Simulation summary

Crystal & Space group & Case & Method & Work function [eV] \\
\hline
rhombohedral La$_{4}$Ga$_{2}$Al & R$\bar{3}$m, #166 & (10$\bar{1}$1)-oriented surface, 8.8 Å slab & r2SCAN & 2.67 \\
ZrCl & - & two-dimensional crystal & r2SCAN & 4.49 \\
tetragonal Sc$_{2}$Cu$_{2}$Sn & P4/mbm, #127 & (101)-oriented surface, 4.7 Å slab & PBEsol & 3.26 \\
tetragonal DyNiSb$_{2}$ & P4/nmm, #129 & (100)-oriented surface, 4.3 Å slab & PBEsol & 4.07 \\
tetragonal Ta$_{2}$Pd & P4/nmm, #129 & (001)-oriented surface, 9.3 Å slab & r²SCAN+D3(BJ)-ATM & 4.31 \\
hexagonal IrAl$_{3}$ & P6$_{3}$/mmc, #194 & (0001)-oriented surface, 15.5 Å slab & r²SCAN+rVV10 & 3.80 \\
YTe2 & - & (100) film, about 11 Å thick, with Se for the outermost Te & HSEsol & 6.04 \\
monoclinic Cd$_{5}$ZnO$_{6}$ & C2/m, #12 & (010)-oriented surface, 9.8 Å slab & r²SCAN+D3(BJ)-ATM & 4.78 \\
tetragonal NiAuSn$_{4}$ & P4/mmm, #123 & (101)-oriented surface, 11.2 Å slab & HSE06 & 4.22 \\
CoSn$_{2}$ & - & (100)-oriented film, thickness: approx. 13 Å & mBEEF & 4.49 \\
tetragonal YRh$_{4}$Ge$_{2}$ & P4$_{2}$/mnm, #136 & (001)-oriented surface, 9.6 Å slab & r²SCAN+SOC & 4.38 \\
monoclinic Zr$_{3}$Cr$_{2}$N$_{5}$ & C2/m, #12 & (100)-oriented surface, 13.1 Å slab & HSE12s & 4.19 \\